Lu₂Sc₃Ge₃ (P6₃/mcm); PBEsol; net magnetic moment μ: 0.00 μB/atom
BeB₂C₄N₂ (P3̄m1); r2SCAN+rVV10; net magnetic moment μ: 0.00 μB/atom
copper scandium oxide (P3m1); r2SCAN+U; net magnetic moment μ: 0.00 μB/atom
Cu2Ga2Se3S (C2); HSE06; net magnetic moment μ: 0.00 μB/atom
Bi7Mo7O30 (R3); r2SCAN+U (remark: the magnetic order is undecided); net magnetic moment μ: 0.07 μB/atom
Mg8Ti2CO9 (R-3m); r²SCAN; net magnetic moment μ: 0.00 μB/atom
SrNi₂F₆ (P3̄1m); r2SCAN+U (remark: the magnetic order is undecided); net magnetic moment μ: 0.44 μB/atom
NaZnSnSb (P2₁2₁2₁); r2SCANh; net magnetic moment μ: 0.00 μB/atom
Hf₄S₇Cl (P3m1); r2SCAN+rVV10; net magnetic moment μ: 0.00 μB/atom
CaTm₅MgS₈ (Immm); PBEsol (remark: 4f moments left out); net magnetic moment μ: 0.00 μB/atom
orthorhombic zinc tantalate; r²SCAN; net magnetic moment μ: 0.00 μB/atom
LaBiHf₂O₇ (Cc); r²SCAN; net magnetic moment μ: 0.00 μB/atom
LiCuO2 (C2/m); r²SCAN; net magnetic moment μ: 0.00 μB/atom
Ni2AlB2 (Cmmm); r²SCAN; net magnetic moment μ: 0.00 μB/atom
LaAcO₂Te (Cmcm); r2SCAN+rVV10; net magnetic moment μ: 0.00 μB/atom
NaCoGeO₄ (P2/m); r²SCAN; net magnetic moment μ: 0.00 μB/atom
V₂MnOs (Fm3̄m); r²SCAN; net magnetic moment μ: 0.14 μB/atom
PdSi₁₂As₆ (R3̄); r²SCAN; net magnetic moment μ: 0.00 μB/atom
PdSnS₄ (R3̄m); r2SCAN+rVV10; net magnetic moment μ: 0.00 μB/atom
Cs₂Te₃ (Cmc2₁); r2SCAN+rVV10; net magnetic moment μ: 0.00 μB/atom
Cs₃Bi₂V₃O₁₂ (R3̄c); r²SCAN; net magnetic moment μ: 0.00 μB/atom
K₅TeSe₂ (I4/m); HSE06+D3; net magnetic moment μ: 0.00 μB/atom
Cs₂K₄Pd₃C₆ (P31m); r²SCAN; net magnetic moment μ: 0.00 μB/atom
HfZrCu (Fmmm); r²SCAN (remark: the magnetic order is undecided); net magnetic moment μ: 0.05 μB/atom